B2 MgAg; PET-MAD-S 1.6 (machine-learned potential); bulk elastic modulus: 65 GPa [observed: bulk modulus = 64.8 GPa (beta', single crystal, 350 K, from single-crystal elastic constants)]
HfZrTiS6 (R3); PET-MAD-S 1.6+D3(BJ) (machine-learned potential); bulk elastic modulus: 41 GPa
tetragonal HfZrZn (I4mm, tetragonal); PBEsol; bulk elastic modulus: 113 GPa
monoclinic ZrPtS<sub>2</sub>Se<sub>2</sub> (Pm, monoclinic); PET-MAD-S 1.6+D3(BJ) (machine-learned potential); bulk elastic modulus: 36 GPa